Calculations on hexagonal Al$_6$Au$_3$Sr$_2$ in P-62m, hexagonal with DFT-r2SCAN yield an Im ε$_{inter}$ at ħω = 0.5 eV of 67, an Im ε$_{inter}$ at ħω = 0.75 eV of 75, an Im ε$_{inter}$ at ħω = 1 eV of 59, an Im ε$_{inter}$ at ħω = 1.25 eV of 32, an Im ε$_{inter}$ at ħω = 1.5 eV of 21 and an Im ε$_{inter}$ at ħω = 2 eV of 13.
Calculations on orthorhombic Cs$_2$P$_3$ in Fddd, orthorhombic with r2SCAN+rVV10 yield a minimum P–P interatomic distance of 2.15 Å and a d$_{NN}$(Cs–P) of 3.55 Å.